| crystal | symmetry | case | method | remark | result |
|---|---|---|---|---|---|
| tetragonal V₂MoAl | P4₂/mmc | - | r2SCAN | - | 589 nm reflectivity 59.18 %; n(193 nm) 1.157 |
| rutile RuO₂ | - | +6.75% [100]/[001] shear strain | OFR2 | - | 589 nm reflectivity 36.33 %; n(589 nm) 0.710; extinction coefficient k at 589 nm 1.239; n(193 nm) 2.216; extinction coefficient k at 193 nm 1.310 |
| Y2Pt4ZnPb3 | P-4m2 | on the lattice of Y2Pt4ZnGa3 | PBEsol | - | 589 nm reflectivity 48.08 %; n(589 nm) 2.327; extinction coefficient k at 589 nm 2.619; n(193 nm) 1.722; extinction coefficient k at 193 nm 1.864 |
| Co2PdGeSi2 | P4/mmm | - | optB86b-vdW | - | 589 nm reflectivity 53.44 %; n(589 nm) 2.397; extinction coefficient k at 589 nm 3.009; n(193 nm) 1.889; extinction coefficient k at 193 nm 2.875 |
| ScAlPAs | I41md | - | r2SCAN | - | 589 nm reflectivity 49.34 %; n(589 nm) 5.147; extinction coefficient k at 589 nm 1.689; n(193 nm) 1.323; extinction coefficient k at 193 nm 2.407 |
| monoclinic Zr₃Pt₂Si₄ | C2/m | (010) biaxial strain, ε = +1.5% | r2SCAN | - | 589 nm reflectivity 53.83 %; n(589 nm) 3.358; extinction coefficient k at 589 nm 3.178; n(193 nm) 1.986; extinction coefficient k at 193 nm 2.298 |
| anatase TiO₂ | I4₁/amd | -1.5% axial strain along [100] at fixed cross-section | PBEsol | doubtful: two programs disagree under PBEsol | 589 nm reflectivity 21.80 %; extinction coefficient k at 193 nm 0.822 |
| tetragonal CeAu₂Sn₂ | I4/mmm | - | PBEsol | - | 589 nm reflectivity 55.27 %; n(589 nm) 3.104; extinction coefficient k at 589 nm 3.304; extinction coefficient k at 193 nm 1.878 |